When the complex formed by a C-on-Si antisite defect and the H interstitial (C_Si–H_i) in 4H-silicon carbide (4H polytype, charge 0, spin 1/2, on the hexagonal site of Si, about Cs symmetry, nucleus: C with 1 C at 1.57 Å and 3 Si at 1.91 to 2.00 Å, 1.57 Å from the atom with the most spin) is calculated with HSE06, the smallest-magnitude principal value of the ¹³C hyperfine tensor is -21.2 MHz, the intermediate-magnitude principal value of the ¹³C hyperfine tensor is -21.8 MHz, the A(¹³C) principal value (largest in magnitude) is -23.2 MHz and the part of the ¹³C hyperfine constant a_iso due to core-electron spin polarization is 2.58 MHz.